First-principles data

We ran DFT-LDA on the (110) facet of MgNi2Al [Fm-3m] (film 4.1 angstroms in thickness) (remark: doubtful: it includes the strain energy of another functional's geometry) and found that its surface energy is 1.74 J/m².
When the (110) facet of Ti4FeZn [P4/mmm] (film 8.3 angstroms in thickness) is calculated with SevenNet-l3i5 (machine-learned potential), the surface energy is 1.38 J/m².
When the (100) facet of HfAuN [I4/mmm] (film 3.9 angstroms in thickness) is calculated with r2SCAN meta-GGA, the surface energy is 1.33 J/m².
We ran PET-MAD-S 1.6 (machine-learned potential) on the (110) facet of Sr3Pt4Ge2 [C2/m] (film 7.9 angstroms in thickness) and found that its surface energy is 0.96 J/m².
We ran MEAM (force field) on the (11-20) surface of Mn3Fe5 [R-3m] (6.1 Å film) and found that its surface energy is 2.03 J/m².
We ran TM on the (110) surface of Ti3S [Cmcm] (9.4 Å film) (remark: doubtful: it includes the strain energy of another functional's geometry) and found that its surface energy is 2.43 J/m².
When the (110) facet of TaCoCuAl [P4mm] (film 9.9 angstroms in thickness) is calculated with DFT-LDA (remark: doubtful: it includes the strain energy of another functional's geometry), the surface energy is 2.20 J/m².
When the (311) surface of SmH2 [Fm-3m] (8.2 Å film) is calculated with DFT (PBEsol), the surface energy is 1.27 J/m².
We ran r2SCAN meta-GGA on the (10-10) surface of Hf2VC3 [P-3m1] (5.5 Å film) and found that its surface energy is 3.25 J/m².
We ran r2SCAN+rVV10 on the (100) facet of La2FeAlO6 [I4/m] (film 10.8 angstroms in thickness) (remark: not the ground state; doubtful: it includes the strain energy of another functional's geometry) and found that its surface energy is 1.45 J/m².
When the (100) facet of YMn4Si2 [Cmmm] (film 9.6 angstroms in thickness) is calculated with HSE06 hybrid DFT (remark: doubtful: it includes the strain energy of another functional's geometry), the surface energy is 2.62 J/m².
We ran r2SCAN meta-GGA on the (100) facet of ZrNi2Al5 [I4/mmm] (film 10.0 angstroms in thickness) and found that its surface energy is 1.91 J/m².
When the (110) facet of CrRh4 [I4/m] (film 8.4 angstroms in thickness) is calculated with SevenNet-l3i5 (machine-learned potential), the surface energy is 2.20 J/m².
When the (100) surface of UCuBi2 [P4/nmm] (9.0 Å film) is calculated with DFT-LDA (remark: not the ground state), the surface energy is 1.06 J/m².
When the (100) facet of SrAu2Sn2 [P4/nmm] (film 4.6 angstroms in thickness) is calculated with PET-OMat-S (machine-learned potential), the surface energy is 0.49 J/m².
When the (100) surface of Cs2AuH5 [I4mm] (6.2 Å film) is calculated with WC (remark: doubtful: it includes the strain energy of another functional's geometry), the surface energy is 0.13 J/m².